Simulation summary

r²SCAN predicts that orthorhombic ScOBr [Pmmn, orthorhombic] has an electron density-of-states effective mass of 3.48 m_0, a lightest principal electron mass of 0.80 m_0, a splitting between the lowest and next conduction bands at the conduction band minimum of 0.36 eV, a hole DOS mass of 5.23 m_0, an effective hole mass mh* along the direction of smallest mass of 0.73 m_0 and a separation ΔE between the top valence band and the next lower band at the hole band edge of 0.13 eV. r²SCAN+rVV10 gives trigonal MgZnO4H4 [P-3m1, trigonal] an electron density-of-states effective mass of 0.42 m_0, a lightest principal electron mass of 0.38 m_0, an electron effective mass in the heaviest direction of 0.53 m_0, a splitting between the lowest and next conduction bands at the conduction band minimum of 2.26 eV, a hole DOS mass of 12.47 m_0 and an effective hole mass mh* along the direction of smallest mass of 2.17 m_0.